chalcopyrite CaGeN2, partner: Ag(111)
functional: DFT (r2SCAN)
work of adhesion W_ad on Ag(111) (r2SCAN): 0.71 J/m²
r2SCAN wetting ratio with Ag(111): 0.39
interface energy γ_int with the (111) face of silver from r²SCAN: 1.79 J/m²

Ca2MgTeO6 in P21/c, #14, partner: Ag(111), face: (0 0 1)
functional: DFT (r2SCAN)
work of adhesion W_ad on Ag(111) (r2SCAN): 0.39 J/m²
r2SCAN wetting ratio with Ag(111): 0.21
interface energy γ_int with the (111) face of silver from r²SCAN: 2.05 J/m²